Calculated properties

At the transition-state theory on r2SCAN+rVV10 level, HfCl4 adsorbed on a full inhibitor layer of butanethiol (bound by BuSH + OH* → C4H9S* + H2O; 3.3 per nm²), less one molecule per cell, on amorphous HfO2 film surface with an areal OH density of 6.7/nm² (in-plane cell area 1.19 nm²) (remark: not checked against measurements; one patch of a glass that a learned potential made; with estimated vibrations) shows an Arrhenius activation energy Ea,des for desorption of the intact molecule, T = 250 °C of 1.70 eV, a log10(A_des / s⁻¹) for molecular desorption at 250 °C of 17.1, a lg(k_des/s⁻¹), molecular desorption, T = 150 °C of -3.2, a lg(k_des/s⁻¹), molecular desorption, T = 250 °C of 0.7 and a lg(k_des/s⁻¹), molecular desorption, T = 350 °C of 3.3.
According to transition-state theory on HSE06-D3(BJ)//r2SCAN+rVV10, methylsilane adsorbed on amorphous Si3N4 with 4.3 NH2 and 4.3 NH per nm² (1.16 nm² cell) (remark: not checked against measurements; one patch of a glass that a learned potential made; the slab has a lower form) has an Arrhenius activation energy Ea,des for desorption of the intact molecule, T = 250 °C of 0.41 eV, a lg(k_des/s⁻¹), molecular desorption, T = 150 °C of 10.9, a lg(k_des/s⁻¹), molecular desorption, T = 250 °C of 11.9, a lg(k_des/s⁻¹), molecular desorption, T = 350 °C of 12.5 and a lg(k_des/s⁻¹), molecular desorption, T = 450 °C of 12.9.
According to transition-state theory on r2SCAN+rVV10, MoO2Cl2 adsorbed on a full inhibitor layer of trimethoxy(propyl)silane (bound by Si(nPr)(OMe)3 → SiC5H13O2* + CH2O* + ½ H2; 2.0 per nm²), less one molecule per cell, on clean Mo(110) (in-plane cell area 1.54 nm²) (remark: not checked against measurements; with estimated vibrations) has an Arrhenius activation energy Ea,des for desorption of the intact molecule, T = 400 °C of 5.29 eV, a log10(A_des / s⁻¹) for molecular desorption at 400 °C of 18.2, a lg(k_des/s⁻¹), molecular desorption, T = 250 °C of -32.9, a lg(k_des/s⁻¹), molecular desorption, T = 400 °C of -21.5 and a lg(k_des/s⁻¹), molecular desorption, T = 550 °C of -14.3.
According to transition-state theory on HSE06-D3(BJ)//r2SCAN+rVV10, MoCl5 adsorbed on a full inhibitor layer of ethanethiol (bound by EtSH + OH* → C2H5S* + H2O; 4.5 per nm²), less one molecule per cell, on amorphous Al2O3 film surface with an areal OH density of 7.2/nm² (in-plane cell area 1.11 nm²) (remark: not checked against measurements; one patch of a glass that a learned potential made; the slab has a lower form; with estimated vibrations) has an Arrhenius activation energy Ea,des for desorption of the intact molecule, T = 400 °C of 1.56 eV, a lg(k_des/s⁻¹), molecular desorption, T = 250 °C of 3.6, a lg(k_des/s⁻¹), molecular desorption, T = 400 °C of 7.0 and a lg(k_des/s⁻¹), molecular desorption, T = 550 °C of 9.1.
At the transition-state theory on r2SCAN+rVV10 level, MoOF4 adsorbed on a full inhibitor layer of acetic acid (bound by AcOH → C2H3O2* + ½ H2; 7.4 per nm²), less one molecule per cell, on bare W(110) (1.48 nm² cell) (remark: not checked against measurements; the inhibitors move aside, over an unknown barrier; with estimated vibrations) shows an Arrhenius activation energy Ea,des for desorption of the intact molecule, T = 400 °C of 2.08 eV, a log10(A_des / s⁻¹) for molecular desorption at 400 °C of 18.5, a lg(k_des/s⁻¹), molecular desorption, T = 250 °C of -1.5, a lg(k_des/s⁻¹), molecular desorption, T = 400 °C of 3.0 and a lg(k_des/s⁻¹), molecular desorption, T = 550 °C of 5.8.
At the transition-state theory on rev-vdW-DF2//r2SCAN+rVV10 level, RuO4 adsorbed on a full inhibitor layer of butylamine (bound by BuNH2 → C4H10N* + ½ H2; 2.5 per nm²), less one molecule per cell, on clean Ru(0001) (in-plane cell area 1.57 nm²) (remark: not checked against measurements; a better pose may have been missed; the adsorbed precursor has a lower state, perhaps behind a barrier; with estimated vibrations) shows an Arrhenius activation energy Ea,des for desorption of the intact molecule, T = 250 °C of 4.30 eV, a lg(k_des/s⁻¹), molecular desorption, T = 150 °C of -33.5, a lg(k_des/s⁻¹), molecular desorption, T = 250 °C of -23.7 and a lg(k_des/s⁻¹), molecular desorption, T = 350 °C of -17.0.
At the transition-state theory on r2SCAN+rVV10 level, trimethylgallium adsorbed on amorphous SiO2 film surface with an areal OH density of 4.1/nm² (in-plane cell area 1.45 nm²) (remark: not checked against measurements; one patch of a glass that a learned potential made; the slab has a lower form) shows an Arrhenius activation energy Ea,des for desorption of the intact molecule, T = 250 °C of 0.68 eV, a log10(A_des / s⁻¹) for molecular desorption at 250 °C of 17.9, a lg(k_des/s⁻¹), molecular desorption, T = 150 °C of 9.7, a lg(k_des/s⁻¹), molecular desorption, T = 250 °C of 11.3, a lg(k_des/s⁻¹), molecular desorption, T = 350 °C of 12.3 and a lg(k_des/s⁻¹), molecular desorption, T = 450 °C of 13.1.
At the transition-state theory on rev-vdW-DF2//r2SCAN+rVV10 level, hexafluoroacetylacetone (enol) adsorbed on TiN (100), bare (in-plane cell area 1.16 nm²) (remark: not checked against measurements) shows an Arrhenius activation energy Ea,des for desorption of the intact molecule, T = 250 °C of 2.65 eV, a lg(k_des/s⁻¹), molecular desorption, T = 150 °C of -12.3, a lg(k_des/s⁻¹), molecular desorption, T = 250 °C of -6.2, a lg(k_des/s⁻¹), molecular desorption, T = 350 °C of -2.2 and a lg(k_des/s⁻¹), molecular desorption, T = 450 °C of 0.8.
At the transition-state theory on optB88-vdW//r2SCAN+rVV10 level, MoOF4 adsorbed on Ru(0001) surface covered by disordered RuO2 with 3.8 OH/nm² (Ru native-oxide model) (in-plane cell area 1.57 nm²) (remark: not checked against measurements; a structure isn't fully relaxed; its electronic state is in doubt; one patch of a glass that a learned potential made; the reference surface relaxed to a lower form) shows an Arrhenius activation energy Ea,des for desorption of the intact molecule, T = 250 °C of 1.87 eV, a lg(k_des/s⁻¹), molecular desorption, T = 150 °C of -4.5, a lg(k_des/s⁻¹), molecular desorption, T = 250 °C of -0.2, a lg(k_des/s⁻¹), molecular desorption, T = 350 °C of 2.6 and a lg(k_des/s⁻¹), molecular desorption, T = 450 °C of 4.7.
At the transition-state theory on HSE06-D3(BJ)//r2SCAN+rVV10 level, tetrakis(dimethylamido)hafnium adsorbed on a full inhibitor layer of aniline (bound by aniline + OH* → C6H6N* + H2O; 2.7 per nm²) on amorphous TiO2 film surface with an areal OH density of 4.1/nm² (in-plane cell area 1.46 nm²) (remark: not checked against measurements; one patch of a glass that a learned potential made; with estimated vibrations) shows an Arrhenius activation energy Ea,des for desorption of the intact molecule, T = 250 °C of 2.19 eV, a lg(k_des/s⁻¹), molecular desorption, T = 150 °C of -2.5, a lg(k_des/s⁻¹), molecular desorption, T = 250 °C of 2.5 and a lg(k_des/s⁻¹), molecular desorption, T = 350 °C of 5.9.
According to transition-state theory on HSE06-D3(BJ)//r2SCAN+rVV10, bis(ethylcyclopentadienyl)ruthenium adsorbed on a full inhibitor layer of butanethiol (bound by BuSH + OH* → C4H9S* + H2O; 5.2 per nm²), less one molecule per cell, on amorphous InGaZnO4 with 6.9 OH per nm² (1.16 nm² cell) (remark: not checked against measurements; one patch of a glass that a learned potential made; the slab has a lower form; with estimated vibrations) has an Arrhenius activation energy Ea,des for desorption of the intact molecule, T = 250 °C of 0.62 eV, a lg(k_des/s⁻¹), molecular desorption, T = 150 °C of 10.8 and a lg(k_des/s⁻¹), molecular desorption, T = 250 °C of 12.2.
According to transition-state theory on HSE06-D3(BJ)//r2SCAN+rVV10, tricarbonyl(trimethylenemethane)ruthenium adsorbed on amorphous Ta2O5 film surface with an areal OH density of 4.7/nm² (in-plane cell area 1.27 nm²) (remark: not checked against measurements; one patch of a glass that a learned potential made; the slab has a lower form) has an Arrhenius activation energy Ea,des for desorption of the intact molecule, T = 250 °C of 1.01 eV, a lg(k_des/s⁻¹), molecular desorption, T = 150 °C of 5.5, a lg(k_des/s⁻¹), molecular desorption, T = 250 °C of 7.8, a lg(k_des/s⁻¹), molecular desorption, T = 350 °C of 9.3 and a lg(k_des/s⁻¹), molecular desorption, T = 450 °C of 10.4.
According to transition-state theory on optB88-vdW//r2SCAN+rVV10, bis(ethylcyclopentadienyl)ruthenium adsorbed on a full inhibitor layer of trichloro(propyl)silane (bound by Si(nPr)Cl3 → SiC3H7Cl2* + Cl*; 2.0 per nm²) on clean Cu(111) (in-plane cell area 1.48 nm²) (remark: not checked against measurements; with estimated vibrations) has an Arrhenius activation energy Ea,des for desorption of the intact molecule, T = 250 °C of 0.99 eV, a lg(k_des/s⁻¹), molecular desorption, T = 150 °C of 6.5, a lg(k_des/s⁻¹), molecular desorption, T = 250 °C of 8.7 and a lg(k_des/s⁻¹), molecular desorption, T = 350 °C of 10.2.